Within vdW-DF, the (11-20) surface of Al2BPAs2 (P3m1) (3.7 Å film) (remark: doubtful: it includes the strain energy of another functional's geometry) is found to have a specific surface energy of 0.4 J m-2.
The (11-20) surface of AuCuGa2O4 (P-6m2) (7.5 Å film) was studied in HISS+SOC (remark: doubtful: it includes the strain energy of another functional's geometry), where its specific surface energy equals 1.1 J m-2.
Within BEEF-vdW, monoclinic Tl₃SeF(0 1 0) surface (P2₁/m, no. 11) (4.2 Å thick film) (remark: doubtful: it includes the strain energy of another functional's geometry) is found to have a specific surface energy of 0.1 J m-2.
Within PBEsol, tetragonal VCo₃Ga₂(1 1 0) surface (P4/mmm, no. 123) (11.4 Å thick film) is found to have a specific surface energy of 2.1 J m-2.
Within PBEsol, tetragonal ordered Cs₀.₂Rb₀.₈Br(0 0 1) surface (I4/mmm, no. 139) (17.3 Å thick film) is found to have a specific surface energy of 0.1 J m-2.
tetragonal VRh₂Ga(1 1 0) surface (P4/mmm, no. 123) (7.9 Å thick film) was studied in r²SCAN-L (remark: doubtful: it includes the strain energy of another functional's geometry), where its specific surface energy equals 1.9 J m-2.
monoclinic BeP₂(0 0 1) surface (C2/c, no. 15) (3.7 Å thick film) was studied in PET-OMAD-S (machine-learned potential), where its specific surface energy equals 1.4 J m-2.
Within r²SCAN, tetragonal SrHfIr₂Al(1 0 0) surface (I4̄m2, no. 119) (4.2 Å thick film) is found to have a specific surface energy of 1.4 J m-2.